Formula  Case  Theory  Remark  Result
Nb_Zn-doped MgZnO<sub>2</sub> (Pmc2_1, 3.12% of Zn sites, 6.6×10^20 cm^-3)  neutral dopants arranged periodically in an ordered alloy, fixed undoped r2SCAN cell, without spin-orbit interaction  r²SCAN  not checked against measurements  ε<sub>F</sub> − ε<sub>c</sub> for the undoped host with a jellium background at matched electron concentration 0.754 eV
C-type Y<sub>2</sub>O<sub>3</sub>  Sb<sub>Y</sub> defect, Y sublattice position coordinated by 6 O atoms, mean separation 2.28 Å, total spin magnetization 0 μB (charge state -2), 1 μB (charge state -3)  DD-r2SCAN + one-dimensional multiphonon theory with HSE06 coupling  a lower electronic state was found; it has rearranged away from the named sites; one charge is never the lowest (negative U); one vibration describes it poorly; such values missed their lab check badly, and real capture can be far faster  σ<sub>n</sub> (direct multiphonon, 300 K, q = -2) 2.4e-22 cm²